HSE06 predicts that the (N_C–O_C) defect complex in 4H-silicon carbide (hexagonal and quasi-cubic C sites, net spin 1 μB at charge 0 and 0 μB at charge -1, metastable configuration at charge 0) (remark: one charge is never the lowest (negative U); it has rearranged away from the named sites) has a configuration-coordinate difference ΔQ between the q = 0 and q = -1 equilibrium geometries of 4.46 amu^½ Å and a largest shift in atomic position between the relaxed 0 and -1 charge states of 0.90 Å.
r2SCAN predicts that the (B_Si–Feᵢ) defect complex in silicon (Si) (total magnetization (μB): 4 for q = +1, 3 for q = 0) (remark: one charge would lose its carrier to a band) has a configuration-coordinate difference ΔQ between the q = +1 and q = 0 equilibrium geometries of 0.88 amu^½ Å and a largest shift in atomic position between the relaxed +1 and 0 charge states of 0.08 Å.